DFT results

| Compound | Symmetry | Case | Theory | Result |
|---|---|---|---|---|
| Ir2Bi2O7 pyrochlore | - | -0.75% biaxial strain in the (111) plane | PBEsol | reflectance at 589 nm 15.39 %; refractive index at 589 nm 2.191; extinction coefficient at 589 nm 0.420; refractive index at 193 nm 1.695; extinction coefficient at 193 nm 1.689 |
| HfMgLaAs3 | P21/m, #11 | - | r²SCAN | calculated band gap 0.00 eV |
| Sn2TiS5Se | Cm, #8 | - | HSE06+D3 | calculated band gap 1.02 eV |
| In3Al4AsBi6 | R3m, #160 | -0.8% uniaxial strain along [0001] | GAM | calculated band gap 0.00 eV |
| LiNi5P | P4/mmm, #123 | +3% uniaxial strain along [110] | LDA | magnetic moment 0.00 μB per atom |
| InTi2N | P63/mmc, #194 | -2.4% uniaxial strain along [1-100] | PBEsol | volume 13.9 Å³ per atom |
| SnBa6O8 | Fm-3m, #225 | - | HSE06 | calculated band gap 2.91 eV |
| Pd4Ag | R-3m | -1% uniaxial strain along [11-20] | PBEsol | volume 14.8 Å³ per atom |